Computed values

When chalcopyrite zinc tin arsenide (+0.5% (001) biaxial strain) is calculated with PET-MAD-S 1.6 (machine-learned potential), the strain energy is 0.332 meV/atom and the ⟨σ∥⟩ (tension positive) is 0.415 GPa. We ran PET-MAD-S 1.6 (machine-learned potential) on NaGaAs in No. 12 (applied [001]–[010] shear of +2.25%) and found that its strain energy is 0.495 meV/atom and its shear stress τ is 0.308 GPa. When TiCu2Al in No. 225 ([110] axis strained by +3%, remaining dimensions unchanged) is calculated with EAM (force field), the strain energy is 4.283 meV/atom and the applied uniaxial stress (σ > 0 for tension) is 3.043 GPa. We ran r2SCAN+D3(BJ)-ATM on Hf2PtS5Se in No. 156 ([1-100] axis strained by +2%, remaining dimensions unchanged) and found that its strain energy is 4.290 meV/atom and its applied uniaxial stress (σ > 0 for tension) is 3.123 GPa. We ran rVV10 on In2Ga2SSe3 in Pm (-3% biaxial strain in the (001) plane) and found that its strain energy is 13.75 meV/atom and its ⟨σ∥⟩ (tension positive) is -2.832 GPa. When indium(III) sulfide (In2S3) in No. 167 (+0.5% (10-10) biaxial strain) is calculated with DFT (r2SCAN), the strain energy is 0.422 meV/atom and the ⟨σ∥⟩ (tension positive) is 0.596 GPa. When tetragonal scheelite BiVO4 in I41/a (-1% uniaxial strain along [001]) is calculated with MACE-MPA-0 (machine-learned potential), the strain energy is 0.518 meV/atom and the applied uniaxial stress (σ > 0 for tension) is -1.268 GPa. When Hg2SnSiAs4 in I-4 (-1% biaxial strain in the (001) plane) is calculated with SG4, the strain energy is 1.177 meV/atom and the ⟨σ∥⟩ (tension positive) is -0.705 GPa. When SnSi2 in I-4m2 (+1% biaxial strain in the (001) plane) is calculated with DFT (r2SCAN), the strain energy is 1.980 meV/atom and the ⟨σ∥⟩ (tension positive) is 1.269 GPa. We ran optB88-vdW on zinc blende aluminum arsenide (+3% [110] uniaxial strain) and found that its strain energy is 6.549 meV/atom and its applied uniaxial stress (σ > 0 for tension) is 2.963 GPa. When Rb2Ag2SeTe in No. 187 (-3% biaxial strain in (10-10), no Poisson relaxation) is calculated with DFT-LDA, the strain energy is 13.37 meV/atom and the ⟨σ∥⟩ (tension positive) is -2.632 GPa. When silicon ditelluride (SiTe2) in No. 122 (-0.8% [001] uniaxial strain) is calculated with DFT-LDA (remark: doubtful: it relaxed to a cell whose proportions differ from the given one's by over 8%), the strain energy is -0.045 meV/atom and the applied uniaxial stress (σ > 0 for tension) is -0.017 GPa.